Simulation summary

lead cyanamide (space group Pnma) by r²SCAN+rVV10 -> crystallographic density Dx 6.61 g/cm³, energy relative to competing phases 53 meV/atom, E_coh per atom 5.07 eV/atom [measured: density = 6.8 g/cm³]
Th2SbTe (space group Fm-3m) by r²SCAN -> crystallographic density Dx 10.28 g/cm³, energy relative to competing phases 52 meV/atom, E_coh per atom 5.29 eV/atom, DOS(EF) 0.62 per eV per atom
OSi3U5 (space group P63/mcm) by r²SCAN -> crystallographic density Dx 11.87 g/cm³, E_coh per atom 5.76 eV/atom, DOS(EF) 0.96 per eV per atom
CoLu2NiO6 (space group P21/c) by r²SCAN+U -> crystallographic density Dx 9.05 g/cm³, energy relative to competing phases 6 meV/atom